DFT results

crystal & space group & theory & result \\
\hline
C10H10Cd2N4O10 & P21/c & r2SCAN+rVV10 & elastic stiffness constant C44 6.8 GPa; elastic stiffness constant C55 25.0 GPa; elastic stiffness constant C66 9.7 GPa; elastic stiffness constant C15 -16.2 GPa; elastic stiffness constant C25 -3.6 GPa; elastic stiffness constant C35 -17.8 GPa \\
MgMoRu₂ & Fm-3m & r2SCAN meta-GGA & elastic stiffness constant C11 388 GPa; elastic stiffness constant C12 150 GPa; elastic stiffness constant C44 104 GPa \\
Sr3Ag4Al2 & C2/m & r2SCAN meta-GGA & elastic stiffness constant C11 56.7 GPa; elastic stiffness constant C12 29.9 GPa; elastic stiffness constant C13 27.9 GPa; elastic stiffness constant C22 88.0 GPa; elastic stiffness constant C23 23.2 GPa; elastic stiffness constant C33 67.6 GPa \\
CaNiSiN & P4/nmm & r2SCAN meta-GGA & elastic stiffness constant C11 185 GPa; elastic stiffness constant C12 92.7 GPa; elastic stiffness constant C13 83.5 GPa; elastic stiffness constant C33 263 GPa; elastic stiffness constant C44 57.5 GPa; elastic stiffness constant C66 92.2 GPa \\
Cu₄Sn₄Tm₃ & C2/m & r2SCAN meta-GGA & elastic stiffness constant C44 64.1 GPa; elastic stiffness constant C55 47.9 GPa; elastic stiffness constant C66 48.8 GPa; elastic stiffness constant C15 8.6 GPa; elastic stiffness constant C25 5.2 GPa; elastic stiffness constant C35 -2.4 GPa \\
Au₂BaGa₆ & P4/mmm & r2SCAN meta-GGA & elastic stiffness constant C11 106 GPa; elastic stiffness constant C12 35.2 GPa; elastic stiffness constant C13 51.4 GPa; elastic stiffness constant C33 114 GPa; elastic stiffness constant C44 36.0 GPa; elastic stiffness constant C66 10.2 GPa \\
Mn₂P₂S₇ & C2 & r2SCAN meta-GGA & elastic stiffness constant C11 47.5 GPa; elastic stiffness constant C12 21.9 GPa; elastic stiffness constant C13 13.2 GPa; elastic stiffness constant C22 38.5 GPa; elastic stiffness constant C23 12.1 GPa; elastic stiffness constant C33 67.1 GPa \\
Fe₂Na₃O₆Sb & C2/m & r2SCAN+U & elastic stiffness constant C46 -17.2 GPa \\